cubic AsAuLi in F4̄3m / PET-OMAD, harmonic (on a structure that the potential relaxed and DFT didn't) / lowest zone-center optical phonon frequency (MLIP, imaginary shown as negative): 140 cm⁻¹ / ω_max(Γ) (MLIP, no LO-TO splitting): 319 cm⁻¹ / lowest phonon frequency at cell-doubling wavevectors from a machine-learning potential (negative if imaginary): 33 cm⁻¹ / largest imaginary phonon frequency from a machine-learning potential (given as negative, 0 if none): 0 cm⁻¹ / maximum phonon frequency (machine-learning potential): 327 cm⁻¹ / MLIP-predicted mean phonon wavenumber: 174 cm⁻¹
rhombohedral Hf₂OsV₃ in R3̄m / PET-MAD, harmonic (on a structure that the potential relaxed and DFT didn't) / lowest zone-center optical phonon frequency (MLIP, imaginary shown as negative): 124 cm⁻¹ / ω_max(Γ) (MLIP, no LO-TO splitting): 290 cm⁻¹ / lowest phonon frequency at cell-doubling wavevectors from a machine-learning potential (negative if imaginary): 68 cm⁻¹ / largest imaginary phonon frequency from a machine-learning potential (given as negative, 0 if none): 0 cm⁻¹ / maximum phonon frequency (machine-learning potential): 290 cm⁻¹ / MLIP-predicted mean phonon wavenumber: 158 cm⁻¹
orthorhombic InLuPbS₄ in Pnma, element: Pb / a learned potential, harmonic, on a structure that the potential relaxed and DFT didn't / lowest zone-center optical phonon frequency (MLIP, imaginary shown as negative): 25 cm⁻¹ / ω_max(Γ) (MLIP, no LO-TO splitting): 341 cm⁻¹ / lowest phonon frequency at cell-doubling wavevectors from a machine-learning potential (negative if imaginary): 21 cm⁻¹ / largest imaginary phonon frequency from a machine-learning potential (given as negative, 0 if none): 0 cm⁻¹ / maximum phonon frequency (machine-learning potential): 343 cm⁻¹ / MLIP-predicted mean phonon wavenumber: 170 cm⁻¹
orthorhombic H₆LiV₂ in Immm, element: H / a learned potential, harmonic, on a structure that the potential relaxed and DFT didn't / lowest zone-center optical phonon frequency (MLIP, imaginary shown as negative): 206 cm⁻¹ / ω_max(Γ) (MLIP, no LO-TO splitting): 1480 cm⁻¹ / lowest phonon frequency at cell-doubling wavevectors from a machine-learning potential (negative if imaginary): 138 cm⁻¹ / largest imaginary phonon frequency from a machine-learning potential (given as negative, 0 if none): 0 cm⁻¹ / maximum phonon frequency (machine-learning potential): 1484 cm⁻¹ / MLIP-predicted mean phonon wavenumber: 900 cm⁻¹